Calculated properties

1. a-HfO2 (6.7 OH/nm²), reaction O-H* + HfCp(OMe)3 → O-Hf(C5H5)(OMe)2* + MeOH (HfCp(OMe)3 = (cyclopentadienyl)trimethoxohafnium), supercell area of 1.19 nm²: rev-vdW-DF2//r²SCAN+rVV10 (remark: r2SCAN+rVV10 missed its lab check on barriers; one patch of a glass that a learned potential made) activation energy from the adsorbed state 0.78 eV, transition-state energy relative to the separated reactants -1.50 eV
2. Mo(110), with half a layer of O in threefold hollows (2×1), etch step *Mo + *OH + HCl(g) → *Mo-Cl + H2O(g) (HCl turning OH into H2O; once the site has reacted with 1 HCl), cell area 1.12 nm²: RPBE//r²SCAN+rVV10 (remark: not checked against measurements) activation barrier relative to the adsorbed state 0.48 eV, transition-state energy relative to the separated reactants 0.40 eV, E_TS − E_products(ads) 0.92 eV
3. α-cristobalite SiO2(101) with 4.9 Q3 silanols (single Si-OH) per nm², reaction O-SiHCl2* + H2O + H2O → O-SiHCl(OH)* + HCl + H2O (co-reactant's ligand exchange; following O-H* + SiHCl3 → O-SiHCl2* + HCl; the grafted Si is bonded to one O of the surface), surface supercell of 1.63 nm²: ωB97M-V//r²SCAN+rVV10 with a CCSD(T) cluster correction (remark: r2SCAN+rVV10 missed its lab check on barriers; a higher saddle may lie on the way) activation barrier relative to the adsorbed state 0.73 eV, transition-state energy relative to the separated reactants -0.45 eV, barrier for the back reaction of the adsorbed products 0.65 eV, maximum uphill energy along the full pathway through desorption, from any state to any later one 0.81 eV
4. stepped Si(001)-2x1:H surface, SB steps, rebonded edge structure, reaction PH3(g) + H* → PH2* + H2(g) (exchange with a surface group; the two bonds swap partners) at a surface Si atom that is rebonded to a step, surface supercell of 4.73 nm²: rev-vdW-DF2//r²SCAN+rVV10 (remark: not checked against measurements) activation barrier relative to the adsorbed state 2.06 eV, transition-state energy relative to the separated reactants 1.81 eV, barrier for the back reaction of the adsorbed products 2.17 eV, maximum uphill energy along the full pathway through desorption, from any state to any later one 2.06 eV
5. pristine TiN(100), reaction SiH3(NSi2H6) → SiH3* + NSi2H6*, supercell area of 1.16 nm²: RPBE//r²SCAN+rVV10 (remark: r2SCAN+rVV10 missed its lab check on barriers; from a constrained structure, not a true saddle) activation energy from the adsorbed state 0.01 eV, transition-state energy relative to the separated reactants 0.19 eV
6. β-Si3N4(0001) with surface group densities of 6.0 nm⁻² for NH2 and 6.0 nm⁻² for NH, etch step (*N)2(*NH)SiCl + HF(g) → (*N)2(*NH)SiF + HCl(g) (HF replacing Cl), in-plane cell area of 1.50 nm²: HSE06-D3(BJ)//r²SCAN+rVV10 with a ωB97M-V cluster correction (remark: r2SCAN+rVV10 missed its lab check on barriers) activation barrier relative to the adsorbed reactants 1.57 eV, transition-state energy relative to the separated reactants 1.12 eV, transition-state energy relative to the adsorbed products 1.99 eV
7. H/Si0.5Ge0.5(100)-(2×1) (two H per dimer, one on each atom), reaction Si-H* + PCl3 → Si-Cl* + PHCl2, supercell area of 1.22 nm²: optB88-vdW//r²SCAN+rVV10 (remark: r2SCAN+rVV10 missed its lab check on barriers; one random arrangement of the alloy; the saddle covers only part of the step) activation energy from the adsorbed state 1.18 eV, transition-state energy relative to the separated reactants 0.74 eV
8. hydrogen-covered germanium (001)-2×1 surface with its in-plane lattice parameter changed by +1.5%, reaction H* + H* → H2(g) (recombinative desorption; both atoms leave one Ge atom) with both atoms from the first of two neighbouring top atoms that aren't dimerised (GeH-H and GeH-H), surface supercell of 2.64 nm²: rev-vdW-DF2//r²SCAN+rVV10 (remark: r2SCAN+rVV10 missed its lab check on barriers) activation energy E_a 1.50 eV, barrier for the back reaction of the adsorbed products 0.80 eV